Simulation summary

Formula  Case  Functional  Remark  E(pre-reaction complex) − E(empty glass) − E(free molecule) [eV]
organosilicate glass (SiCOH) with two methyl groups to three Si (modelled as Si27C18O45H54)  reaction Si-CH3 + HF → Si-F + CH4 of one molecule with one Si-CH3 bond, at one 1.84 Å bond picked for a low product, with the attacked Si bonded to 3 O and 1 C, and the leaving C to 3 H and 1 Si at angles of 107°, 112° and 113° to the bond  rev-vdW-DF2 on r²SCAN+rVV10 geometries  not checked against measurements; the glass is a bond-switching model  -0.20
a-SiCN:H (39 at.% H, Si36N22C28H54)  reaction Si-N + H2 → Si-H + H-N of one molecule with one Si-N bond, single representative site, Si-N length 1.73 Å, attacked Si coordination 2 N + 2 C, leaving N coordination 1 H + 2 Si, angles at N of 121 and 123 deg to the bond  r²SCAN on r²SCAN+rVV10 geometries  not checked against measurements; the glass is a bond-switching model  0.04